Computed values

non-crystalline InGaZnO₄ formed by cooling at 270 kelvin per picosecond, Zn atom (bonded to 5 O; 2.93 Å from the defect) at interstitial H (charge +1; as a hydroxyl; nearest metals Ga at 2.5 Å, Ga at 2.6 Å, Ga at 2.7 Å, In at 2.8 Å and Zn at 2.8 Å) / HSE06 on r²SCAN geometries (remark: such values missed their lab check; a learned potential made the glass) / ⁶⁷Zn quadrupole coupling C_Q (eQV_zz/h) -13.3 MHz
α-cristobalite SiO₂(101) slab with single (Q3) silanols at a coverage of 4.9 nm⁻², Ta atom (in C10H29N4Ta; bonded to 4 N, and to O of the surface) of reacted Ta(NtBu)(NMe2)3 (turned into C10H29N4Ta (with H2 from the slab, on O)), θ = 0.61 nm⁻² / r²SCAN ΔSCF on r²SCAN+rVV10 geometries (remark: not checked against measurements; other products may be lower; less sure for a transition metal in a compound) / core-level Ta 4f7/2 binding-energy shift (relative to Ta bonded to 4 N in gaseous Ta(NtBu)(NMe2)3) 1.50 eV / initial-state part of the Ta 4f7/2 shift (relative to Ta bonded to 4 N in gaseous Ta(NtBu)(NMe2)3) 1.96 eV / final-state (screening) part of the Ta 4f7/2 shift (relative to Ta bonded to 4 N in gaseous Ta(NtBu)(NMe2)3) -0.46 eV